First-principles data

When Zn2MgAs2P4 (P-42m) is calculated with PET-MAD-S 1.6 (machine-learned potential) (remark: doubtful: the cell and its end members may not have kept one structure), the mixing enthalpy with respect to P-43m Mg3As2P4 and P-43m Zn3As2P4 is 4.534 meV per atom.